{"formula": "second intermediate in the aqueous cleavage of the Ge-Cl bond of Ge(OH)3-Cl by OH⁻", "case": "3 further explicit waters, etchant at 1 mol/L, associative path; at this point: adduct", "xc": "ωB97M-V/SMD//B3LYP-D4", "Ge-Cl WBO (bond to leaving group)": 0.59, "IAO-derived charge of the germanium center [e]": 1.60, "leaving-chlorine IAO charge [e]": -0.53}
{"formula": "third transition state in the aqueous cleavage of the Ge-Cl bond of Ge(OH)3-Cl by HF", "case": "3 further explicit waters, etchant at 1 mol/L, associative path; at this point: Ge-Cl breaks and H transfer", "xc": "ωB97M-V/SMD//B3LYP-D4", "Ge-Cl WBO (bond to leaving group)": 0.49, "IAO-derived charge of the germanium center [e]": 1.69, "leaving-chlorine IAO charge [e]": -0.55}
{"formula": "second intermediate in the aqueous cleavage of the Ge-Cl bond of Ge(OH)3-Cl by water", "case": "3 further explicit waters, in pure water, associative path; at this point: adduct", "xc": "ωB97M-V/SMD//B3LYP-D4", "Ge-Cl WBO (bond to leaving group)": 0.47, "IAO-derived charge of the germanium center [e]": 1.64, "leaving-chlorine IAO charge [e]": -0.60}
{"formula": "first transition state in the aqueous cleavage of the Ge-Cl bond of Ge(OH)3-Cl by HF2⁻", "case": "3 further explicit waters, etchant at 1 mol/L, associative path; at this point: Ge-F forms and H transfer", "xc": "ωB97M-V/SMD//B3LYP-D4", "Ge-Cl WBO (bond to leaving group)": 0.76, "IAO-derived charge of the germanium center [e]": 1.60, "leaving-chlorine IAO charge [e]": -0.42, "forming-bond Ge–F Wiberg index": 0.16}